Compound; Case; Functional; Remark; V_top − V_bottom (mean electrostatic potential at each layer's atoms) [mV]
bilayer of HfSSe (Se-Hf-S from the bottom) on HfSSe (S-Hf-Se from the bottom) in AbC AcB stacking; sites labeled bottom to top, uppercase for anions and lowercase for cations; HSE06 on r2SCAN+rVV10 geometries; not checked against measurements; 47.4
double-layer MoSi₂N₄ with no interlayer rotation and AbBcBbA BcCaCcB stacking order; in-plane lattice strained +4% along both axes, site letters run upward, cations lowercase and anions uppercase; HSE06 on r2SCAN+rVV10 geometries; not checked against measurements; 190.6
antiparallel bilayer of Bi2Te3 in AbCaB CbAcB stacking; sites labeled bottom to top, uppercase for anions and lowercase for cations; HSE06 on r2SCAN+rVV10 geometries; not checked against measurements; 44.0
a parallel bilayer of GaSe-type InS in AbbA BccB stacking; sites lettered from the bottom, anions in capitals; rev-vdW-DF2 with spin-orbit coupling; not checked against measurements; 9.5